{"compound": "reaction Al(CH3CH(CH2)CH3)3* → Al(CH3CH(CH2)CH3)2* + CH3CH(CH2)CH3* on Al-terminated RuAl(100) precovered with 1.2 dmbd per nm²", "system": "1.61 nm² cell, dmbd: 2,3-dimethylbutadiene", "method": "RPBE//rev-vdW-DF2", "remark": "any barrier to entering the layer is left out", "transition-state energy referenced to the vapor-phase reactant [eV]": 2.53}
{"compound": "hydrogen-passivated Si₀.₅Ge₀.₅(100)-2×1 surface with a single H bonded to every dimer atom", "system": "etch step (*Ge)(*Si)(*SiH)GeH + H2O2(g) → (*Si)(*SiH)GeH(OH) + *Ge(OH) (H2O2 breaking the Ge-Ge back bond), at the Ge that starts bonded to H at 1.54, Si at 2.40, Si at 2.46 and Ge at 2.44 Å, whose 2.44 Å bond breaks, 1.22 nm² cell", "method": "r2SCAN+rVV10", "remark": "not checked against measurements; one random arrangement of the alloy", "pre-reaction adsorption energy (negative = favorable) [eV]": -0.33, "energy of the product state with respect to the non-interacting reactants [eV]": -2.82}
{"compound": "gas-phase dissociative ionization e⁻ + SbCl2(OiPr) → SbCl2⁺ + OiPr + 2 e⁻", "method": "B2GP-PLYP-D3(BJ)//ωB97X-D3(BJ)", "remark": "not checked against measurements", "reaction threshold energy from thermochemistry at 0 K [eV]": 11.56}
{"compound": "cubic diamond (C)", "system": "arsenic–beryllium defect pair (As_C–Be_C), charge 0, spin 1/2, about C3v symmetry, nucleus: C with 4 C at 1.53 to 1.54 Å, 6.2 Å from the atom with the most spin, mean of 3 alike", "method": "PBEsol on HSE06 geometries", "¹³C Fermi contact term a [MHz]": 4.80, "dipolar ¹³C hyperfine coupling constant T (A∥ = a_iso + 2T) [MHz]": 0.98, "spin density integrated over the atom's Voronoi cell [electrons]": 0.007}
{"compound": "formation of Ir(CO)₃ and SiH₃Cl from IrCl(CO)₃ and SiH₃ via gas-phase abstraction", "method": "ωB97X-D3(BJ)", "reacting Ir-Cl bond length in reactant 1 [Å]": 2.33, "Mayer bond index for the Ir-Cl bond that reacts in the first reactant": 0.75, "q_Hirshfeld(Ir) in the first reactant [e]": 0.00}
{"compound": "a-InGaZnO (In:Ga:Zn = 1:1:2)", "system": "Zn atom (bonded to 4 O; 3.43 Å from the defect) at an O vacancy with one H 3.1 Å away (charge -1; as H on metal; the missing O was bonded to 2 Ga and 1 Zn; the metals nearest to the vacant site are In at 1.8 Å, Zn at 2.1 Å, Ga at 2.7 Å, In at 3.0 Å and Ga at 3.1 Å)", "method": "DFT (r2SCAN)", "remark": "such values missed their lab check; a learned potential made the glass; it may ionize in a larger cell; metals trap two of the electrons, and in HSE06 such forms are almost never as stable as charge +1; the sign means little, as η is near 1", "⁶⁷Zn quadrupolar coupling constant C_Q [MHz]": -15.9, "quadrupolar asymmetry parameter ηQ": 0.94}
{"compound": "a-InGaZnO (In:Ga:Zn = 3:1:2)", "system": "O atom (bonded to 2 In and 1 Zn; 2.77 Å from the defect) at an O vacancy with one H 2.8 Å away (charge -1; as H on metal; the missing O was bonded to 2 In, 1 Ga and 1 Zn; the metals nearest to the vacant site are In at 1.5 Å, In at 2.1 Å, Zn at 2.2 Å, Ga at 2.2 Å and Ga at 3.4 Å)", "method": "DFT (r2SCAN)", "remark": "such values missed their lab check; a learned potential made the glass; metals trap two of the electrons, and in HSE06 such forms are almost never as stable as charge +1", "¹⁷O C_Q [MHz]": 3.54, "quadrupolar asymmetry parameter ηQ": 0.84}
{"compound": "Sr/Ti co-substituted AlN in the layered hexagonal phase, kept flat, with cation-site fractions of 4.17% and 4.17%, respectively", "system": "stress-free, one quasi-random Al44Sr2Ti2N48 cell", "method": "r2SCAN+rVV10", "Al effective coordination number": 4.5, "average bond length lav of Al [Å]": 1.952, "Sr effective coordination number": 5.0, "average bond length lav of Sr [Å]": 2.292, "Ti effective coordination number": 4.7, "average bond length lav of Ti [Å]": 1.996}
{"compound": "amorphous In-Ga-Zn oxide (In:Ga:Zn = 1:2:1)", "system": "Ga atom (bonded to 4 O; 3.84 Å from the defect) at an O vacancy holding one H (charge +1; as H on metal; the missing O was bonded to 2 In and 1 Ga; nearest metals Ga at 1.9 Å, In at 2.3 Å, In at 2.3 Å, Zn at 3.0 Å and In at 3.7 Å)", "method": "LAK on r2SCAN geometries", "remark": "such values missed their lab check; a learned potential made the glass", "gallium-71 quadrupolar coupling C_Q [MHz]": 11.6}
{"compound": "AlSc", "space_group": "Pm3̄m", "system": "titanium diffusion by exchange with a vacancy, on Al's site, paired with a vacancy of Al", "method": "RPBE on r2SCAN geometries", "remark": "the same calculation in r2SCAN missed its lab check; the whole cell distorts, so it may depend on the cell's size; an upper bound", "activation energy of diffusion at a fixed vacancy concentration [eV]": 2.64}
{"compound": "NH₄⁺-assisted cleavage by F⁻ of the Si–O bond in a Si(OH)F₂-OSi(OH)₃ cluster representing SiO₂ in water", "system": "3 further explicit waters, etchant at 1 mol/L, its parts already together, associative path", "method": "ωB97M-V/SMD//B3LYP-D4", "remark": "this method missed its lab check", "Eel(INT3, adduct) − Eel(separated reactants) [kJ/mol]": -53.7, "electronic energy of the fourth transition state (Si–O bond breaking) with respect to the isolated reactants [kJ/mol]": -53.5, "electronic energy of the exit-channel complex relative to the separated-reactant asymptote [kJ/mol]": -96.8}
{"compound": "monoclinic HfO₂", "system": "indium–hydrogen defect pair (In_Hf–Hᵢ), charge +1, spin 1/2, about C1 symmetry, nucleus: In with 6 O at 2.07 to 2.33 Å, part of the defect, 2.51 Å from the atom with the most spin", "method": "r2SCAN on HSE06 geometries", "remark": "the isotropic part lacks core polarization", "indium-115 isotropic HFC constant [MHz]": -114, "¹¹⁵In dipolar hyperfine coupling T (A∥ = A_iso + 2T) [MHz]": 1.96}
{"compound": "clean W(110)", "system": "Ti atom (in ClTi; bonded to Cl, and to 4 W of the surface) of the adsorbed product of the step TiCl2* → TiCl* + Cl* (earlier: TiCl4 dissociates at its bond to Cl, then the fragment gives Cl to the face), coverage 0.88 per nm²", "method": "PBEsol ΔSCF on r2SCAN+rVV10 geometries", "remark": "its lab check passed, but had no case like this; its calibration, in a metal, may not carry over; the product may have lower forms; less sure for a transition metal in a compound", "Ti 2p3/2 BE (vs. EF, one-point calibration to experiment) [eV]": 453.87}
{"compound": "unmodified GaN (101̄0) surface", "system": "ordered monolayer of the thiol C7H8S (R-SH → RS* + H*, R = benzyl, H* on a surface anion), 3.04 molecules per nm², 1 per cell", "method": "rev-vdW-DF2", "remark": "this kind of calculation missed its lab check; such changes were mostly too negative", "surface-dipole contribution to the work function change on coating (vacuum-level step, no band bending) [eV]": -1.13}
{"compound": "elementary step AlH₃I(ads) + Cu(ads) → AlH₂I(ads) + CuH(ads) on θ-CuAl₂(101) (Al/Cu termination)", "method": "harmonic transition-state theory on r2SCAN+rVV10//rev-vdW-DF2", "remark": "the same calculation in rev-vdW-DF2 missed its lab check on barriers", "common logarithm of the rate constant of the forward reaction in s⁻¹ per site, at 200 °C and unit coverages": 8.9, "common logarithm of the rate constant of the forward reaction in s⁻¹ per site, at 300 °C and unit coverages": 9.7, "common logarithm of the rate constant of the forward reaction in s⁻¹ per site, at 400 °C and unit coverages": 10.3, "log10(k_rev/s⁻¹) at 300 °C, per site at unit coverages": 9.3}
{"compound": "CMo₂", "space_group": "Pbcn", "system": "niobium substitutional on molybdenum (Nb_Mo)", "method": "DFT (r2SCAN)", "Nb Bader charge [e]": 1.29, "Nb magnetic moment [μB]": 0, "relaxation volume [Å³]": 2.1, "closest Nb-C contact [Å]": 2.14}
{"compound": "Al₂O₃(11̄02) (α phase, clean surface)", "system": "ordered monolayer of the thiol C10H5F17S (R-SH → RS* + H*, R = 1H,1H,2H,2H-perfluorodecyl, H* on a surface anion), 2.74 molecules per nm², 2 per cell", "method": "BEEF-vdW on rev-vdW-DF2 geometries", "remark": "not checked against measurements", "average reaction energy per adsorbate (uncoated surface and gas as reference, negative = favourable) [eV]": -1.94}
{"compound": "gas-phase oxidative addition Ir(EtCp) + Cl2 → Ir(EtCp)Cl2", "method": "PW6B95-D3(BJ)//ωB97X-D3(BJ)", "remark": "the same calculation in ωB97M-V missed its lab check on transition metals' reaction enthalpies; strong spin-orbit coupling is left out", "enthalpy of reaction at 298 K [kJ/mol]": -591.0}
{"compound": "α-cristobalite SiO2(101) with 4.9 single silanols per nm²", "system": "band of the umbrella of CH3 bonded to C (6 modes per cell) at the reacting site after the step O-H* + Hf(OiPr)4 → O-Hf(OiPr)3* + iPrOH, 1.6 nm² cell", "method": "r2SCAN+rVV10", "remark": "such values missed their lab check in r2SCAN+rVV10; the product may have lower forms", "intensity-weighted ⟨ν̃_harm⟩ [1/cm]": 1387}
{"compound": "β-Si₃N₄ (0001) facet functionalized with NH₂ at 6.0/nm² and NH at 6.0/nm²", "system": "surface N atom (bonded to H and Si, and to Ta of the adsorbate; accepting an H bond from N, donating an H bond to N; 0.1 Å above the adsorbate-free surface's top heavy atom) beside the adsorbed product of the step N-H* + Ta(NtBu)(NEt2)3 → N-Ta(NtBu)(NEt2)2* + HNEt2, coverage 0.67 per nm²", "method": "r2SCAN ΔSCF on r2SCAN+rVV10 geometries", "remark": "its lab check passed, but had no case like this; the product may have lower forms", "N 1s core ionization energy (relative to the vacuum level of the surface with no adsorbate, calibrated using one experimental peak) [eV]": 400.81, "N 1s core-level shift with respect to the substrate line [eV]": 0.39, "ΔBE_initial(N 1s) vs. substrate peak [eV]": 0.49, "N 1s core-level shift from the substrate line (final-state part only) [eV]": -0.10}
{"compound": "wurtzite AlN", "space_group": "P63mc", "system": "Mg on Al's site next to Zr on Al's site, charge +1, spin 1/2, about Cs symmetry, nucleus: N with 3 Al at 1.91 Å and 1 Mg at 2.18 Å, with the most spin", "method": "DD-PBE0 on HSE06 geometries", "isotropic part of the nitrogen-14 hyperfine tensor [MHz]": 16.4, "axial part b of the ¹⁴N hyperfine interaction (A∥ = a_iso + 2b) [MHz]": 30.9, "¹⁴N quadrupole coupling constant e²qQ/h [MHz]": 5.14, "spin density integrated over the atom's Voronoi cell [electrons]": 0.649}
{"compound": "gaseous PdBr2", "system": "name: palladium dibromide", "method": "binary-encounter-Bethe (BEB) theory on G0W0 levels//ωB97X-D3(BJ)", "remark": "not checked against measurements", "peak electron-impact TICS [Å²]": 14.6, "electron energy at the peak of the ionisation cross section [eV]": 70}
{"compound": "SnO₂ glass", "system": "one Kr atom, at one cell's bottleneck, in a ring of 5 Sn and 5 O atoms, centred 1.56 Å from the nearest atom of the undisturbed glass, closest contact Kr to O 2.45 Å, at the transition state", "method": "r2SCAN+rVV10", "remark": "a learned potential made the glass; bonds of the glass change; a lower path may be missing", "maximum guest harmonic frequency in the frozen-host approximation [1/cm]": 270, "2nd highest harmonic normal-mode frequency of the gas species with the glass network fixed [1/cm]": 180}
{"compound": "zinc blende AlN with Y on 25% of the cation sites", "system": "stress-free, one quasi-random Al36Y12N48 cell", "method": "HSE06 on r2SCAN+rVV10 geometries", "remark": "not checked against measurements", "energy relative to the wurtzite phase [meV per formula unit]": -65.3}